Computed values

1. scission of surface-bound CH₂CCC into surface-bound CH₂C and C2 on Ru(101̄5): RPBE//rev-vdW-DF2 (remark: not checked against measurements) surface reaction energy ΔE, each adsorbate in its own cell -0.59 eV
2. reaction CH₂CHCHCH₂O* + O* → CH₂CHCHCHO* + OH* on the Rh(111) surface: RPBE//rev-vdW-DF2 (remark: not checked against measurements) surface reaction energy ΔE, each adsorbate in its own cell -0.24 eV
3. amorphous hydrogenated silicon carbide (a-SiC:H) containing 42 at.% hydrogen (Si₄₀C₄₄H₆₀ model), reaction Si-Si + NH3 → Si-NH2 + H-Si of one molecule with one Si-Si bond, attack on one representative Si center with 1 H, 2 C and 1 Si neighbors, breaking its 2.31 Å bond to Si with 2 C and 2 Si neighbors at 103°, 113° and 114° to that bond: r2SCAN+rVV10 (remark: this method missed its lab check on reaction energies; the glass is a bond-switching model) product-state energy with the free molecule plus empty glass as the zero of energy (negative = more stable) 0.93 eV
4. α-cristobalite SiO2(101) with 4.9 single silanols per nm², reaction O-Hf(NEt2)3* + H2O + H2O → O-Hf(NEt2)2(OH)* + HNEt2 + H2O (co-reactant's ligand exchange; following O-H* + Hf(NEt2)4 → O-Hf(NEt2)3* + HNEt2; the grafted Hf is bonded to one O and one OH of the surface), 1.63 nm² cell: r2SCAN+rVV10 (remark: not checked against measurements; other bonds change too) net reaction energy including product desorption, from separated reactants to separated products -1.36 eV, pre-desorption reaction energy, from separated reactants to adsorbed products -2.05 eV, combined desorption energy of both gas-phase products 0.69 eV
5. the reaction BBB* → B2* + B* on Mo(110): rev-vdW-DF2 (remark: not checked against measurements) surface reaction energy ΔE, each adsorbate in its own cell 0.69 eV
6. amorphous HfO₂ surface bearing 6.7 OH groups per nm², reaction O-H* + HfCp(NMe2)3 → O-Hf(C5H5)(NMe2)2* + HNMe2 (HfCp(NMe2)3 = (cyclopentadienyl)tris(dimethylamido)hafnium) at a full inhibitor layer of pivalic acid (bound by tBuCOOH + OH* → C5H9O2* + H2O; 3.3 per nm²), in-plane cell area 1.19 nm²: ωB97M-V//r2SCAN+rVV10 (remark: not checked against measurements; a surface atom is drawn up, over an unknown barrier; one patch of a glass that a learned potential made) E(adsorbed products) − E(separated reactants) 1.11 eV, net reaction energy with reactants and products at infinite separation 1.06 eV
7. TiN(111) with θ(O) = 1 at the next N sites and θ(H) = 1/3 on top of the O, reaction O-H* + Ru(EtCp)(NC4H4) → O-Ru(NC4H4)* + EtCpH (Ru(EtCp)(NC4H4) = (ethylcyclopentadienyl)(pyrrolyl)ruthenium), in-plane cell area 0.93 nm²: r2SCAN+rVV10 (remark: not checked against measurements) E(adsorbed products) − E(separated reactants) 0.85 eV, net reaction energy with reactants and products at infinite separation 1.23 eV, desorption energy of the gaseous by-product 0.39 eV
8. the reaction CO2* → CO* + O* on W(110): r2SCAN+rVV10//rev-vdW-DF2 (remark: not checked against measurements) surface reaction energy ΔE, each adsorbate in its own cell -1.70 eV
9. H loss from adsorbed CH₃C(CH₂)CH₃ to give CH₃C(CH)CH₃* and H* on β-Mo₂N(001) with Mo/N termination: r2SCAN+rVV10//rev-vdW-DF2 (remark: not checked against measurements) surface reaction energy ΔE, each adsorbate in its own cell 0.04 eV
10. mono-F-terminated Si(100)-(2×1) (one F bonded to each dimer atom), etch step (*Ge)SiF3 + F(g) → *Ge• + SiF4(g) (F• breaking the last Si-Ge back bond, from the Si side; once the site has reacted with 2 F2; Ge in place of two of the site's Si neighbours), 1.18 nm² slab cell: HSE06-D3(BJ)//r2SCAN+rVV10 with a ωB97M-V cluster correction (remark: not checked against measurements; other bonds change too) reaction energy ΔE = E(separated products) − E(separated reactants) -4.34 eV, energy of the adsorbed product state with respect to the separated reactants -4.79 eV, product desorption energy 0.45 eV
11. a-Si₃N₄ with an areal density of 4.3 per nm² for NH₂ and 4.3 per nm² for NH, reaction [C2H3O2]* + HfCp(OMe)3 → OMe* + [C2H3O2]Hf(C5H5)(OMe)2 (HfCp(OMe)3 = (cyclopentadienyl)trimethoxohafnium) at a full inhibitor layer of acetic acid (bound by AcOH + NH2* → C2H3O2* + NH3; 4.3 per nm²), in-plane cell area 1.16 nm²: HSE06-D3(BJ)//r2SCAN+rVV10 (remark: not checked against measurements; its edge-sharing tetrahedra may be unusually reactive; one patch of a glass that a learned potential made; the by-product is still bonded; the slab has a lower form) relative energy of the intermediate still holding the byproduct (separated reactants = 0) 0.31 eV
12. OH-terminated a-MoO₃ (4.1 OH/nm²) as a model for molybdenum native oxide, reaction O-H* + MoOF4 → O-MoOF3* + HF, in-plane cell area 1.46 nm²: HSE06-D3(BJ)//r2SCAN+rVV10 (remark: not checked against measurements; one patch of a glass that a learned potential made; other bonds change too; the product isn't quite the equation's) net reaction energy with reactants and products at infinite separation 0.39 eV